Computed values

the first transition state in the aqueous cleavage of the Ge-Ge bond of GeH3-GeH3 (a cluster model of germanium) by water (helped by NH3) (3 further explicit waters, etchant at 1 mol/L, direct path with no adduct; at this point: Ge-O forms, Ge-Ge breaks and H transfer) was studied in ωB97M-V/SMD//B3LYP-D4, where its WBI of the Ge–Ge bond to the leaving group equals 0.24, its IAO charge on the central Ge atom equals 0.71 e, its IAO partial charge of the leaving germanium atom equals -0.35 e and its forming-bond Ge–O Wiberg index equals 0.60.

Within ωB97M-V/SMD//B3LYP-D4, the transition state in the aqueous oxidation of the Ge-Ge bond of Ge(GeH3)3-GeH3 (a cluster model of germanium) by peracetic acid with HF (3 further explicit waters, etchant at 1 mol/L, its parts already together, one-step oxidation; at this point: 2 Ge-O bonds form, Ge-Ge breaks and O-O breaks) (remark: probably too high, as this functional overestimates saddles with a long O-O bond) is found to have a WBI of the Ge–Ge bond to the leaving group of 0.74, an IAO charge on the central Ge atom of -0.04 e, an IAO partial charge of the leaving germanium atom of 0.38 e and a forming-bond Ge–O Wiberg index of 0.18.

Within ωB97M-V/SMD//B3LYP-D4, the first transition state in the aqueous cleavage of the Ge-Ge bond of Ge(GeH3)(OH)2-GeH3 (a cluster model of germanium) by HF (4 further explicit waters, etchant at 1 mol/L, associative path; at this point: Ge-F forms and 2 H transfers) is found to have a WBI of the Ge–Ge bond to the leaving group of 0.94, an IAO charge on the central Ge atom of 0.92 e, an IAO partial charge of the leaving germanium atom of 0.27 e and a forming-bond Ge–F Wiberg index of 0.13.